Relaxed structures from a DFT study of these cases:
- a 2-atom Sn cluster on β-Si3N4(10-10) with 4.5 NH2 and 4.5 NH per nm²
- a single Sn adatom on β-Si3N4(10-10) with 4.5 NH2 and 4.5 NH per nm²
- a 3-atom Sn cluster on β-Si3N4(10-10) with 4.5 NH2 and 4.5 NH per nm²
- a 4-atom Sn cluster on β-Si3N4(10-10) with 4.5 NH2 and 4.5 NH per nm²
- a 5-atom Sn cluster on β-Si3N4(10-10) with 4.5 NH2 and 4.5 NH per nm²
- a 6-atom Sn cluster on β-Si3N4(10-10) with 4.5 NH2 and 4.5 NH per nm²

They can include metastable forms and reference structures, such as a clean host or a free molecule. Learned potentials proposed many of the starting structures, and made any amorphous part.

A slab (H30N54Si36Sn4), relaxed in r2SCAN+rVV10 with the first 48 atoms held:
124
Lattice="11.5584 0 0 -1.5723 11.451 0 0 0 27.6" pbc="T T F"
H 10.956 0.417 2
H 8.768 2.326 2
H 6.58 4.234 2
H 4.391 6.142 2
H 2.203 8.051 2
H 0.014 9.96 2
H 4.838 0.961 3.159
H 2.649 2.87 3.159
H 0.461 4.778 3.159
H 9.831 6.686 3.159
H 7.642 8.595 3.159
H 5.454 10.504 3.159
Si 10.872 0.317 3.477
Si 8.683 2.225 3.477
Si 6.495 4.134 3.477
Si 4.306 6.042 3.477
Si 2.118 7.951 3.477
Si -0.071 9.859 3.477
N 5.232 0.477 3.956
N 9.247 0.663 3.975
N 3.044 2.386 3.956
N 7.058 2.571 3.975
N 0.855 4.294 3.956
N 4.87 4.48 3.975
N 10.225 6.203 3.956
N 2.681 6.388 3.975
N 8.037 8.111 3.956
N 0.493 8.297 3.975
N 5.848 10.02 3.956
N 9.863 10.205 3.975
N 0.355 1.511 4.179
N 9.725 3.42 4.179
N 7.536 5.328 4.179
N 5.348 7.237 4.179
N 3.159 9.145 4.179
N 0.971 11.054 4.179
Si 1.998 1.186 4.629
Si -0.19 3.095 4.629
Si 9.18 5.004 4.629
Si 6.991 6.912 4.629
Si 4.803 8.82 4.629
Si 2.614 10.729 4.629
Si 6.138 1.516 4.997
Si 3.95 3.425 4.997
Si 1.761 5.333 4.997
Si -0.427 7.242 4.997
Si 8.943 9.15 4.997
Si 6.754 11.059 4.997
N 2.874 4.415 5.947
N 0.684 6.325 5.945
N 10.057 8.236 5.945
N 7.868 10.141 5.949
N 7.261 0.608 5.95
N 5.068 2.509 5.954
N 2.117 1.267 6.36
N -0.064 3.176 6.36
N 9.307 5.089 6.358
N 7.119 7.008 6.354
N 4.916 8.897 6.35
N 2.724 10.805 6.351
Si 3.244 0.35 7.311
Si 1.06 2.263 7.313
Si 10.436 4.18 7.307
Si 8.242 6.095 7.304
Si 6.042 7.989 7.308
Si 3.849 9.885 7.299
Si 7.374 0.729 7.677
Si 5.187 2.64 7.684
Si 2.999 4.553 7.673
Si 0.813 6.467 7.671
Si 10.188 8.369 7.67
Si 7.991 10.264 7.673
N 2.447 6.131 8.137
N 0.264 8.046 8.141
N 9.63 9.946 8.147
N 9.013 0.392 8.166
N 6.828 2.307 8.182
N 4.634 4.22 8.151
N 4.139 1.433 8.299
N 1.954 3.342 8.308
N -0.225 5.249 8.307
N 9.156 7.154 8.29
N 6.949 9.063 8.28
N 4.75 10.977 8.256
N 0.164 1.226 8.394
N 9.538 3.132 8.374
N 7.341 5.054 8.358
N 5.154 6.957 8.378
N 2.97 8.862 8.383
N 0.784 10.775 8.386
Si 10.089 1.555 8.823
Si 7.906 3.491 8.827
Si 5.711 5.384 8.85
Si -0.848 11.092 8.849
Si 3.522 7.283 8.859
Si 1.342 9.194 8.868
H 0.134 4.811 9.145
H 4.372 1.076 9.218
H 2.286 2.922 9.166
H 9.415 6.783 9.193
H 4.778 10.764 9.246
H 6.941 8.896 9.277
N -0.902 10.833 10.539
N 9.967 1.442 10.612
N 7.905 3.356 10.57
N 5.666 5.115 10.557
N 3.463 6.979 10.556
N 1.309 8.905 10.566
H 9.245 2.139 10.865
H 6.957 3.523 10.91
H 4.741 5.313 10.93
H 2.542 7.174 10.936
H 10.853 1.726 11.023
H 8.471 4.091 10.99
H 0.423 9.15 10.991
H 9.808 10.579 11.024
H 6.326 5.678 11.083
H 4.131 7.524 11.093
H 2.053 9.365 11.082
H -0.267 11.32 11.157
Sn 4.982 10.53 11.801
Sn 7.693 11.331 12.352
Sn 4.481 0.747 12.555
Sn 7.084 1.616 13.159

A slab (H30N54Si36Sn4), relaxed in r2SCAN+rVV10 with the first 48 atoms held:
124
Lattice="11.5584 0 0 -1.5723 11.451 0 0 0 27.6" pbc="T T F"
H 10.956 0.417 2
H 8.768 2.326 2
H 6.58 4.234 2
H 4.391 6.142 2
H 2.203 8.051 2
H 0.014 9.96 2
H 4.838 0.961 3.159
H 2.649 2.87 3.159
H 0.461 4.778 3.159
H 9.831 6.686 3.159
H 7.642 8.595 3.159
H 5.454 10.504 3.159
Si 10.872 0.317 3.477
Si 8.683 2.225 3.477
Si 6.495 4.134 3.477
Si 4.306 6.042 3.477
Si 2.118 7.951 3.477
Si -0.071 9.859 3.477
N 5.232 0.477 3.956
N 9.247 0.663 3.975
N 3.044 2.386 3.956
N 7.058 2.571 3.975
N 0.855 4.294 3.956
N 4.87 4.48 3.975
N 10.225 6.203 3.956
N 2.681 6.388 3.975
N 8.037 8.111 3.956
N 0.493 8.297 3.975
N 5.848 10.02 3.956
N 9.863 10.205 3.975
N 0.355 1.511 4.179
N 9.725 3.42 4.179
N 7.536 5.328 4.179
N 5.348 7.237 4.179
N 3.159 9.145 4.179
N 0.971 11.054 4.179
Si 1.998 1.186 4.629
Si -0.19 3.095 4.629
Si 9.18 5.004 4.629
Si 6.991 6.912 4.629
Si 4.803 8.82 4.629
Si 2.614 10.729 4.629
Si 6.138 1.516 4.997
Si 3.95 3.425 4.997
Si 1.761 5.333 4.997
Si -0.427 7.242 4.997
Si 8.943 9.15 4.997
Si 6.754 11.059 4.997
N 7.259 0.603 5.946
N 0.685 6.325 5.948
N 10.056 8.233 5.946
N 7.867 10.143 5.948
N 5.067 2.512 5.952
N 2.881 4.42 5.952
N 2.117 1.268 6.354
N -0.064 3.182 6.357
N 9.303 5.091 6.357
N 7.116 7 6.358
N 4.915 8.9 6.35
N 2.721 10.805 6.353
Si 3.238 0.349 7.308
Si 1.065 2.269 7.307
Si 10.432 4.181 7.305
Si 8.246 6.094 7.31
Si 6.046 7.995 7.305
Si 3.85 9.891 7.303
Si 7.376 0.719 7.67
Si 5.181 2.641 7.679
Si 3.006 4.559 7.682
Si 0.815 6.468 7.675
Si 10.188 8.372 7.671
Si 7.993 10.273 7.673
N 6.826 2.302 8.148
N 2.45 6.136 8.146
N 0.265 8.049 8.149
N 9.632 9.952 8.133
N 9.015 0.4 8.178
N 4.644 4.221 8.184
N 4.132 1.437 8.282
N 1.958 3.349 8.299
N -0.229 5.254 8.298
N 9.152 7.16 8.294
N 6.954 9.067 8.276
N 4.753 10.975 8.264
N 0.174 1.237 8.383
N 9.527 3.135 8.363
N 7.354 5.052 8.388
N 5.157 6.965 8.375
N 2.969 8.867 8.384
N 0.779 10.783 8.399
Si 10.101 1.569 8.841
Si 7.896 3.475 8.809
Si -0.857 11.1 8.847
Si 5.718 5.401 8.862
Si 3.526 7.292 8.862
Si 1.342 9.201 8.87
H 4.265 1.169 9.248
H 2.22 2.975 9.2
H 0.047 4.87 9.191
H 9.404 6.796 9.202
H 6.949 8.896 9.272
H 4.807 10.758 9.253
N -0.953 10.789 10.542
N 10.026 1.505 10.569
N 7.797 3.244 10.584
N 5.756 5.223 10.586
N 3.476 7.001 10.56
N 1.316 8.937 10.573
H 8.699 2.911 10.939
H 2.557 7.19 10.948
H 9.689 10.674 10.949
H 9.469 0.797 11.032
H 7.492 4.104 11.032
H 4.826 5.273 10.989
H 6.288 5.971 11.023
H 0.431 9.19 10.997
H 10.9 1.606 11.063
H 4.151 7.537 11.095
H 2.068 9.384 11.083
H -0.365 11.325 11.167
Sn 6.098 1.892 11.516
Sn 5.688 10.639 11.857
Sn 7.755 1.277 13.827
Sn 7.189 10.139 14.146

A slab (H30N54Si36Sn4), relaxed in r2SCAN+rVV10 with the first 48 atoms held:
124
Lattice="11.5584 0 0 -1.5723 11.451 0 0 0 27.6" pbc="T T F"
H 10.956 0.417 2
H 8.768 2.326 2
H 6.58 4.234 2
H 4.391 6.142 2
H 2.203 8.051 2
H 0.014 9.96 2
H 4.838 0.961 3.159
H 2.649 2.87 3.159
H 0.461 4.778 3.159
H 9.831 6.686 3.159
H 7.642 8.595 3.159
H 5.454 10.504 3.159
Si 10.872 0.317 3.477
Si 8.683 2.225 3.477
Si 6.495 4.134 3.477
Si 4.306 6.042 3.477
Si 2.118 7.951 3.477
Si -0.071 9.859 3.477
N 5.232 0.477 3.956
N 9.247 0.663 3.975
N 3.044 2.386 3.956
N 7.058 2.571 3.975
N 0.855 4.294 3.956
N 4.87 4.48 3.975
N 10.225 6.203 3.956
N 2.681 6.388 3.975
N 8.037 8.111 3.956
N 0.493 8.297 3.975
N 5.848 10.02 3.956
N 9.863 10.205 3.975
N 0.355 1.511 4.179
N 9.725 3.42 4.179
N 7.536 5.328 4.179
N 5.348 7.237 4.179
N 3.159 9.145 4.179
N 0.971 11.054 4.179
Si 1.998 1.186 4.629
Si -0.19 3.095 4.629
Si 9.18 5.004 4.629
Si 6.991 6.912 4.629
Si 4.803 8.82 4.629
Si 2.614 10.729 4.629
Si 6.138 1.516 4.997
Si 3.95 3.425 4.997
Si 1.761 5.333 4.997
Si -0.427 7.242 4.997
Si 8.943 9.15 4.997
Si 6.754 11.059 4.997
N 7.253 0.602 5.945
N 5.064 2.507 5.943
N 2.88 4.422 5.948
N 10.055 8.233 5.946
N 7.868 10.144 5.946
N 0.691 6.326 5.953
N 2.116 1.267 6.352
N -0.078 3.173 6.353
N 9.298 5.085 6.36
N 7.117 6.993 6.361
N 4.932 8.906 6.358
N 2.741 10.819 6.352
Si 3.24 0.352 7.305
Si 1.05 2.257 7.303
Si 10.428 4.17 7.31
Si 8.242 6.082 7.314
Si 6.059 7.997 7.308
Si 3.865 9.908 7.303
Si 7.383 0.734 7.67
Si 5.188 2.629 7.666
Si 2.994 4.546 7.674
Si 0.811 6.459 7.684
Si 10.183 8.373 7.673
Si 7.997 10.284 7.673
N 9.017 0.411 8.148
N 6.826 2.312 8.142
N 4.64 4.212 8.139
N 0.258 8.039 8.146
N 9.63 9.95 8.144
N 2.452 6.124 8.186
N 4.153 1.422 8.275
N 1.954 3.339 8.266
N -0.237 5.252 8.298
N 9.136 7.163 8.305
N 6.957 9.068 8.306
N 4.777 10.971 8.292
N 0.164 1.231 8.379
N 9.535 3.145 8.388
N 7.348 5.047 8.401
N 5.163 6.952 8.378
N 2.966 8.87 8.358
N 0.78 10.771 8.374
Si 7.902 3.459 8.847
Si 5.709 5.374 8.813
Si 3.528 7.31 8.838
Si 1.336 9.197 8.849
Si 10.097 1.565 8.861
Si -0.848 11.106 8.857
H 7.313 8.63 9.145
H 4.29 1.153 9.239
H -0.015 4.906 9.224
H 9.456 6.753 9.172
H 5.064 10.577 9.177
H 1.998 3.136 9.257
N 7.807 3.207 10.539
N 1.291 8.917 10.55
N 10.068 1.292 10.565
N 5.519 5.177 10.586
N 3.564 7.156 10.569
N -0.889 10.832 10.56
H 4.854 5.91 10.893
H 0.377 9.12 10.942
H 9.168 1.49 10.981
H 6.988 2.809 10.978
H 2.641 7.217 10.988
H 4.125 7.883 11.005
H 9.767 11.069 10.96
H 10.776 1.806 11.078
H 6.397 5.259 11.087
H 1.982 9.426 11.088
H -0.175 11.328 11.079
H 8.426 3.657 11.195
Sn 4.428 3.29 11.543
Sn 1.711 4.263 11.894
Sn 3.719 4.688 13.974
Sn 1.074 5.457 14.333

A slab (H30N54Si36Sn4), relaxed in r2SCAN+rVV10 with the first 48 atoms held:
124
Lattice="11.5584 0 0 -1.5723 11.451 0 0 0 27.6" pbc="T T F"
H 10.956 0.417 2
H 8.768 2.326 2
H 6.58 4.234 2
H 4.391 6.142 2
H 2.203 8.051 2
H 0.014 9.96 2
H 4.838 0.961 3.159
H 2.649 2.87 3.159
H 0.461 4.778 3.159
H 9.831 6.686 3.159
H 7.642 8.595 3.159
H 5.454 10.504 3.159
Si 10.872 0.317 3.477
Si 8.683 2.225 3.477
Si 6.495 4.134 3.477
Si 4.306 6.042 3.477
Si 2.118 7.951 3.477
Si -0.071 9.859 3.477
N 5.232 0.477 3.956
N 9.247 0.663 3.975
N 3.044 2.386 3.956
N 7.058 2.571 3.975
N 0.855 4.294 3.956
N 4.87 4.48 3.975
N 10.225 6.203 3.956
N 2.681 6.388 3.975
N 8.037 8.111 3.956
N 0.493 8.297 3.975
N 5.848 10.02 3.956
N 9.863 10.205 3.975
N 0.355 1.511 4.179
N 9.725 3.42 4.179
N 7.536 5.328 4.179
N 5.348 7.237 4.179
N 3.159 9.145 4.179
N 0.971 11.054 4.179
Si 1.998 1.186 4.629
Si -0.19 3.095 4.629
Si 9.18 5.004 4.629
Si 6.991 6.912 4.629
Si 4.803 8.82 4.629
Si 2.614 10.729 4.629
Si 6.138 1.516 4.997
Si 3.95 3.425 4.997
Si 1.761 5.333 4.997
Si -0.427 7.242 4.997
Si 8.943 9.15 4.997
Si 6.754 11.059 4.997
N 7.25 0.6 5.945
N 5.059 2.502 5.944
N 10.056 8.231 5.946
N 7.863 10.14 5.944
N 2.879 4.425 5.95
N 0.697 6.329 5.956
N 2.116 1.267 6.353
N -0.075 3.174 6.355
N 9.304 5.085 6.354
N 7.122 7 6.357
N 4.929 8.909 6.358
N 2.739 10.815 6.358
Si 3.237 0.355 7.308
Si 1.047 2.254 7.308
Si 10.422 4.164 7.311
Si 8.247 6.082 7.306
Si 6.057 7.996 7.303
Si 3.868 9.911 7.308
Si 7.384 0.739 7.67
Si 5.187 2.629 7.666
Si 2.998 4.539 7.678
Si 0.808 6.452 7.688
Si 10.18 8.371 7.671
Si 7.993 10.284 7.67
N 9.016 0.411 8.141
N 6.823 2.315 8.141
N 4.638 4.208 8.138
N 9.628 9.948 8.13
N 2.453 6.119 8.208
N 0.26 8.034 8.151
N 4.149 1.425 8.283
N 1.958 3.332 8.274
N -0.243 5.25 8.287
N 9.135 7.163 8.302
N 6.95 9.068 8.305
N 4.776 10.975 8.298
N 0.163 1.227 8.384
N 9.533 3.141 8.393
N 7.351 5.047 8.374
N 5.152 6.944 8.353
N 2.971 8.873 8.384
N 0.775 10.773 8.376
Si 5.715 5.37 8.804
Si 3.528 7.31 8.833
Si 1.329 9.201 8.838
Si 10.094 1.561 8.871
Si 7.9 3.464 8.85
Si -0.859 11.099 8.859
H 7.303 8.633 9.148
H 4.278 1.146 9.246
H 2.088 3.048 9.239
H -0.084 4.946 9.243
H 9.441 6.758 9.177
H 5.09 10.569 9.169
N 7.833 3.178 10.547
N 5.536 5.205 10.522
N 10.056 1.27 10.567
N 3.609 7.286 10.633
N 1.274 8.957 10.555
N -0.929 10.782 10.55
H 5.027 4.392 10.849
H 4.35 6.597 10.855
H 3.981 8.196 10.9
H 0.332 9.158 10.892
H 9.706 10.98 10.925
H 9.157 1.485 10.981
H 6.937 3.094 11.002
H 10.779 1.757 11.089
H 8.489 3.662 11.145
H 6.34 5.364 11.112
H 1.877 9.6 11.062
H -0.261 11.312 11.107
Sn 1.158 4.301 11.659
Sn 2.714 2.079 12.357
Sn 2.074 6.983 12.394
Sn 3.578 4.545 13.261

A slab (H30N54Si36Sn4), relaxed in r2SCAN+rVV10 with the first 48 atoms held:
124
Lattice="11.5584 0 0 -1.5723 11.451 0 0 0 27.6" pbc="T T F"
H 10.956 0.417 2
H 8.768 2.326 2
H 6.58 4.234 2
H 4.391 6.142 2
H 2.203 8.051 2
H 0.014 9.96 2
H 4.838 0.961 3.159
H 2.649 2.87 3.159
H 0.461 4.778 3.159
H 9.831 6.686 3.159
H 7.642 8.595 3.159
H 5.454 10.504 3.159
Si 10.872 0.317 3.477
Si 8.683 2.225 3.477
Si 6.495 4.134 3.477
Si 4.306 6.042 3.477
Si 2.118 7.951 3.477
Si -0.071 9.859 3.477
N 5.232 0.477 3.956
N 9.247 0.663 3.975
N 3.044 2.386 3.956
N 7.058 2.571 3.975
N 0.855 4.294 3.956
N 4.87 4.48 3.975
N 10.225 6.203 3.956
N 2.681 6.388 3.975
N 8.037 8.111 3.956
N 0.493 8.297 3.975
N 5.848 10.02 3.956
N 9.863 10.205 3.975
N 0.355 1.511 4.179
N 9.725 3.42 4.179
N 7.536 5.328 4.179
N 5.348 7.237 4.179
N 3.159 9.145 4.179
N 0.971 11.054 4.179
Si 1.998 1.186 4.629
Si -0.19 3.095 4.629
Si 9.18 5.004 4.629
Si 6.991 6.912 4.629
Si 4.803 8.82 4.629
Si 2.614 10.729 4.629
Si 6.138 1.516 4.997
Si 3.95 3.425 4.997
Si 1.761 5.333 4.997
Si -0.427 7.242 4.997
Si 8.943 9.15 4.997
Si 6.754 11.059 4.997
N 7.26 0.594 5.946
N 5.065 2.504 5.944
N 2.884 4.418 5.942
N 0.688 6.325 5.948
N 10.063 8.235 5.948
N 7.874 10.145 5.944
N 2.084 1.26 6.356
N -0.097 3.182 6.361
N 9.297 5.108 6.358
N 7.102 7.021 6.357
N 4.913 8.928 6.358
N 2.712 10.825 6.361
Si 3.239 0.384 7.314
Si 1.053 2.29 7.302
Si 10.426 4.21 7.317
Si 8.236 6.113 7.308
Si 6.044 8.019 7.316
Si 3.858 9.927 7.314
Si 7.393 0.742 7.667
Si 5.198 2.659 7.667
Si 3.032 4.561 7.666
Si 0.834 6.469 7.672
Si 10.205 8.381 7.672
Si 8.014 10.294 7.662
N 6.846 2.321 8.112
N 2.479 6.141 8.122
N 9.66 9.976 8.12
N 9.048 0.43 8.154
N 4.675 4.243 8.156
N 0.292 8.058 8.152
N 4.16 1.451 8.278
N 1.983 3.352 8.251
N -0.209 5.266 8.293
N 9.159 7.18 8.279
N 6.976 9.091 8.274
N 4.783 10.991 8.285
N 0.159 1.281 8.42
N 9.52 3.199 8.419
N 7.337 5.085 8.373
N 5.145 7.014 8.413
N 2.967 8.915 8.408
N 0.776 10.83 8.43
Si 10.088 1.632 8.841
Si 7.859 3.514 8.826
Si -0.865 11.157 8.845
Si 5.714 5.444 8.891
Si 3.494 7.328 8.854
Si 1.328 9.246 8.867
H 2.054 3.12 9.238
H 3.91 1.497 9.261
H -0.064 4.977 9.252
H 9.196 6.962 9.265
H 6.881 8.989 9.273
H 4.506 11.06 9.254
N 7.644 3.24 10.525
N 3.188 7.146 10.534
N 9.916 1.588 10.615
N 5.675 5.433 10.61
N 1.091 9.17 10.585
N -1.02 10.931 10.596
H 8.984 2.02 10.785
H 6.805 2.742 10.8
H -0.415 10.106 10.794
H 2.915 6.249 10.917
H 9.602 10.633 10.858
H 9.885 0.654 11.007
H 5.037 6.12 10.986
H 1.296 8.256 10.969
H 5.497 4.557 11.083
H 1.63 9.854 11.11
H 7.798 4.012 11.161
H 3.56 7.767 11.236
Sn 2.068 3.489 11.772
Sn 4.025 1.633 12.204
Sn 10.912 2.783 12.481
Sn 1.364 0.705 12.626

A slab (H30N54Si36Sn4), relaxed in r2SCAN+rVV10 with the first 48 atoms held:
124
Lattice="11.5584 0 0 -1.5723 11.451 0 0 0 27.6" pbc="T T F"
H 10.956 0.417 2
H 8.768 2.326 2
H 6.58 4.234 2
H 4.391 6.142 2
H 2.203 8.051 2
H 0.014 9.96 2
H 4.838 0.961 3.159
H 2.649 2.87 3.159
H 0.461 4.778 3.159
H 9.831 6.686 3.159
H 7.642 8.595 3.159
H 5.454 10.504 3.159
Si 10.872 0.317 3.477
Si 8.683 2.225 3.477
Si 6.495 4.134 3.477
Si 4.306 6.042 3.477
Si 2.118 7.951 3.477
Si -0.071 9.859 3.477
N 5.232 0.477 3.956
N 9.247 0.663 3.975
N 3.044 2.386 3.956
N 7.058 2.571 3.975
N 0.855 4.294 3.956
N 4.87 4.48 3.975
N 10.225 6.203 3.956
N 2.681 6.388 3.975
N 8.037 8.111 3.956
N 0.493 8.297 3.975
N 5.848 10.02 3.956
N 9.863 10.205 3.975
N 0.355 1.511 4.179
N 9.725 3.42 4.179
N 7.536 5.328 4.179
N 5.348 7.237 4.179
N 3.159 9.145 4.179
N 0.971 11.054 4.179
Si 1.998 1.186 4.629
Si -0.19 3.095 4.629
Si 9.18 5.004 4.629
Si 6.991 6.912 4.629
Si 4.803 8.82 4.629
Si 2.614 10.729 4.629
Si 6.138 1.516 4.997
Si 3.95 3.425 4.997
Si 1.761 5.333 4.997
Si -0.427 7.242 4.997
Si 8.943 9.15 4.997
Si 6.754 11.059 4.997
N 7.253 0.601 5.945
N 5.065 2.509 5.947
N 2.875 4.414 5.938
N 0.686 6.331 5.945
N 7.869 10.138 5.946
N 10.066 8.236 5.952
N 2.118 1.274 6.357
N -0.065 3.185 6.359
N 9.301 5.093 6.36
N 7.109 7.001 6.359
N 4.917 8.899 6.355
N 2.73 10.809 6.358
Si 3.255 0.374 7.304
Si 1.056 2.271 7.313
Si 10.426 4.179 7.314
Si 8.24 6.092 7.316
Si 6.052 7.999 7.315
Si 3.876 9.911 7.306
Si 7.388 0.75 7.671
Si 5.205 2.652 7.672
Si 3.006 4.545 7.656
Si 0.816 6.465 7.666
Si 10.194 8.379 7.679
Si 7.998 10.286 7.671
N 9.026 0.418 8.136
N 6.841 2.334 8.144
N 4.641 4.231 8.146
N 2.458 6.128 8.098
N 9.643 9.959 8.136
N 0.287 8.053 8.176
N 4.147 1.455 8.288
N 1.964 3.346 8.308
N -0.215 5.253 8.292
N 9.165 7.161 8.281
N 6.96 9.076 8.279
N 4.765 10.998 8.274
N 0.174 1.241 8.394
N 9.545 3.149 8.393
N 7.348 5.071 8.402
N 5.158 6.977 8.408
N 2.992 8.874 8.398
N 0.79 10.799 8.388
Si 3.51 7.279 8.829
Si 1.363 9.241 8.827
Si 10.096 1.567 8.863
Si 7.914 3.487 8.872
Si 5.711 5.391 8.859
Si -0.853 11.113 8.852
H 2.333 2.885 9.129
H 4.319 1.139 9.236
H 0.058 4.862 9.182
H 9.242 6.922 9.258
H 6.895 8.966 9.282
H 4.839 10.773 9.26
N 3.186 7.006 10.511
N 10.036 1.269 10.56
N 7.873 3.22 10.575
N 5.627 5.098 10.56
N 1.391 9.204 10.609
N -0.904 10.809 10.556
H 2.79 6.106 10.739
H 4.707 4.965 10.949
H 1.804 8.315 10.91
H 9.713 10.919 10.922
H 9.122 1.446 10.963
H 6.993 3.511 10.988
H 0.442 9.338 10.967
H 10.735 1.743 11.117
H 8.63 3.656 11.086
H -0.299 11.421 11.097
H 6.137 5.739 11.158
H 3.833 7.302 11.233
Sn 2.58 10.907 11.696
Sn 5.276 9.784 11.866
Sn 3.288 9.226 13.947
Sn 5.877 8.205 14.078

A slab (H30N54Si36Sn4), relaxed in PBEsol with the first 48 atoms held:
124
Lattice="11.5584 0 0 -1.5723 11.451 0 0 0 27.6" pbc="T T F"
H 10.956 0.417 2
H 8.768 2.326 2
H 6.58 4.234 2
H 4.391 6.142 2
H 2.203 8.051 2
H 0.014 9.96 2
H 4.838 0.961 3.159
H 2.649 2.87 3.159
H 0.461 4.778 3.159
H 9.831 6.686 3.159
H 7.642 8.595 3.159
H 5.454 10.504 3.159
Si 10.872 0.317 3.477
Si 8.683 2.225 3.477
Si 6.495 4.134 3.477
Si 4.306 6.042 3.477
Si 2.118 7.951 3.477
Si -0.071 9.859 3.477
N 5.232 0.477 3.956
N 9.247 0.663 3.975
N 3.044 2.386 3.956
N 7.058 2.571 3.975
N 0.855 4.294 3.956
N 4.87 4.48 3.975
N 10.225 6.203 3.956
N 2.681 6.388 3.975
N 8.037 8.111 3.956
N 0.493 8.297 3.975
N 5.848 10.02 3.956
N 9.863 10.205 3.975
N 0.355 1.511 4.179
N 9.725 3.42 4.179
N 7.536 5.328 4.179
N 5.348 7.237 4.179
N 3.159 9.145 4.179
N 0.971 11.054 4.179
Si 1.998 1.186 4.629
Si -0.19 3.095 4.629
Si 9.18 5.004 4.629
Si 6.991 6.912 4.629
Si 4.803 8.82 4.629
Si 2.614 10.729 4.629
Si 6.138 1.516 4.997
Si 3.95 3.425 4.997
Si 1.761 5.333 4.997
Si -0.427 7.242 4.997
Si 8.943 9.15 4.997
Si 6.754 11.059 4.997
N 5.062 2.506 5.95
N 7.255 0.607 5.951
N 2.879 4.426 5.957
N 0.697 6.33 5.963
N 10.06 8.236 5.951
N 7.869 10.146 5.95
N 2.123 1.27 6.358
N -0.069 3.176 6.36
N 9.307 5.087 6.361
N 7.126 7.001 6.364
N 4.932 8.909 6.366
N 2.743 10.813 6.364
Si 3.245 0.359 7.319
Si 1.055 2.259 7.319
Si 10.429 4.169 7.323
Si 8.254 6.088 7.319
Si 6.065 8.002 7.316
Si 3.876 9.917 7.322
Si 7.387 0.741 7.683
Si 5.192 2.633 7.677
Si 3.002 4.543 7.689
Si 0.812 6.455 7.699
Si 10.185 8.376 7.682
Si 7.997 10.288 7.682
N 9.634 9.953 8.147
N 9.022 0.416 8.158
N 6.829 2.319 8.158
N 4.644 4.212 8.151
N 2.457 6.123 8.22
N 0.265 8.039 8.164
N 4.161 1.421 8.308
N 1.962 3.336 8.3
N -0.246 5.258 8.316
N 9.136 7.169 8.335
N 6.96 9.067 8.34
N 4.79 10.968 8.332
N 0.17 1.23 8.399
N 9.54 3.145 8.412
N 7.361 5.054 8.404
N 5.162 6.95 8.377
N 2.979 8.88 8.41
N 0.783 10.777 8.395
Si 5.719 5.372 8.835
Si 10.102 1.564 8.899
Si 7.906 3.467 8.878
Si 3.534 7.313 8.858
Si 1.334 9.203 8.867
Si -0.851 11.105 8.887
H 9.542 6.69 9.143
H 7.424 8.55 9.093
H 5.233 10.468 9.108
H 4.387 1.062 9.237
H 2.123 3.027 9.266
H -0.036 4.913 9.264
N 10.068 1.28 10.602
N 7.843 3.17 10.582
N 5.521 5.201 10.558
N 1.252 8.968 10.592
N -0.922 10.803 10.59
N 3.609 7.273 10.659
H 4.98 4.392 10.887
H 4.341 6.543 10.873
H 4.017 8.175 10.937
H 0.298 9.238 10.899
H 9.694 11.034 10.94
H 9.154 1.534 10.995
H 6.929 3.088 11.024
H 10.794 1.803 11.109
H 1.877 9.605 11.101
H -0.261 11.378 11.136
H 8.486 3.692 11.179
H 6.329 5.361 11.159
Sn 1.12 4.309 11.648
Sn 2.627 2.078 12.433
Sn 2.032 7.002 12.376
Sn 3.507 4.554 13.287
